Calculated properties

A complex of a Ba substitutional on Hf and a W substitutional on Hf in monoclinic HfO2 [P21/c] (charge -2, spin 1, about C1 symmetry, nucleus: Hf with 7 O at 2.05 to 2.25 Å, 3.46 Å from the atom with the most spin) was studied in DD-PBE0 on HSE06 geometries, where its net spin within the atom's Voronoi cell equals 0.004 electrons.